MACE-MPA-0 (machine-learned potential) gives SnSi$_4$Ge$_5$ [R3m, #160] (+2% biaxial strain in the (0001) plane) a ΔE vs. the undeformed cell of 7.379 meV atom⁻¹ and an average in-plane normal stress (+ tensile, − compressive) of 2.474 GPa. MACE-MPA-0 (machine-learned potential) predicts that Cs$_2$LuAgI$_6$ [Fm$\bar{3}$m, #225] (+0.75% shear strain between [110] and [001]) has a ΔE vs. the undeformed cell of 0.052 meV atom⁻¹ and a shear stress component of 0.050 GPa.